First-principles data

amorphous In-Ga oxide (In:Ga = 1:2), Ga atom (bonded to 4 O and 1 H; to 4 O without the defect; 1.89 Å from the defect) at an O vacancy holding one H (charge +1; as H on metal; the missing O was bonded to 3 Ga; nearest metals Ga at 1.9 Å, Ga at 1.9 Å, Ga at 2.6 Å, In at 3.2 Å and Ga at 3.3 Å) by LAK on r2SCAN geometries (remark: such values missed their lab check; a learned potential made the glass) => ⁷¹Ga NMR quadrupolar coupling parameter C_Q 30.1 MHz
In-Ga-Zn oxide (amorphous, 5:1:6 metal atomic ratio), In atom (bonded to 6 O at 2.09 to 2.40 Å), quenched sample no. 7, free of defects by r2SCAN (remark: such values missed their lab check, which had only other elements; a learned potential made the glass) => quadrupole coupling constant C_Q of ¹¹⁵In -113 MHz, EFG asymmetry parameter η 0.44
α-Al2O3 [R-3c], Si on Al's site next to Si on Al's site, charge +1, spin 1/2, about C1 symmetry, nucleus: O with 1 Si at 1.73 Å and 3 Al at 1.89 to 2.10 Å, 1.73 Å from the atom with the most spin by DD-PBE0 on HSE06 geometries (remark: this charge is never the stable one; the sign means little, as η is near 1) => e²qQ/h for ¹⁷O 2.96 MHz
interstitial O in amorphous In-Ga-Zn oxide (In:Ga:Zn = 1:2:1), at a site where it rests at charge 0 as a peroxide ion, with O bonded to Zn at 2.03 Å, In at 2.17 Å, and O bonded to In at 2.18 Å, In at 2.25 Å, In at 2.52 Å, Fermi level at the conduction band minimum, against ½O2 by r2SCAN (remark: a learned potential made the glass; not checked against measurements, and a related check on crystals missed; one site in one model; a lower form exists) => defect formation energy E^f[X^q] for q = -2 -1.88 eV
In-Ga-Zn oxide (amorphous, 4:1:1 metal atomic ratio), In atom (bonded to 5 O and 1 H; to 6 O without the defect; 1.97 Å from the defect) at an O vacancy with one H 3.7 Å away (charge -1; as H on metal; the missing O was bonded to 4 In; the metals nearest to the vacant site are Ga at 1.7 Å, In at 1.7 Å, In at 1.8 Å, In at 3.2 Å and Zn at 3.6 Å) by r2SCAN (remark: not checked against measurements; a learned potential made the glass; it may ionize in a larger cell; metals trap two of the electrons, and in HSE06 such forms are almost never as stable as charge +1; without the cell's charged background, about 0.2 eV higher per unit of positive charge; with the core hole its sign may differ) => In 1s binding energy shift without final-state effects, relative to the In average in the defect-free film 0.21 eV, initial-state contribution to the In 1s binding energy shift, referenced to the same atom with no defect present 0.07 eV
tetragonal SrTiO3 [I4/mcm], Ir on Ti's site, charge +1, spin 1, about C1 symmetry, nucleus: Ir with 6 O at 1.88 to 1.98 Å, part of the defect and with the most spin by DD-PBE0 on HSE06 geometries (remark: transition-metal guests' couplings missed their lab check; much of the isotropic part may be the PAW potential's error; the PAW potential made test molecules' isotropic parts too large; some of the distortion may be the host's own; the orbital term is left out, and may be large; the isotropic part lacks core polarization) => isotropic ¹⁹³Ir hyperfine coupling a -74.2 MHz
OH-covered a-SiO2 with 4.1 OH nm⁻², reaction O-H* + O-SiMe2Cl* → (O)2SiMe2* + HCl (later ligand exchange; following O-H* + SiMe2Cl2 → O-SiMe2Cl* + HCl; the grafted Si is bonded to one O of the surface), 1.45 nm² supercell by ωB97M-V//r2SCAN+rVV10 with a CCSD(T) cluster correction (remark: not checked against measurements; one patch of a glass that a learned potential made) => energy of reaction to the separated products 0.46 eV, energy of reaction to the adsorbed products (desorption not included) 0.20 eV, energy of desorption of the gaseous product 0.26 eV
W substituting for Hf near the interface of amorphous HfO2 on single-layer WS2, layer: amorphous HfO2, distance from interface 1: 5.7 Å, bonded atoms: 6 O by r2SCAN+rVV10 (remark: one site in one model; the same calculation in HSE06 missed its lab check) => ε(+2/+1) − E_VBM (monolayer WS2) 1.51 eV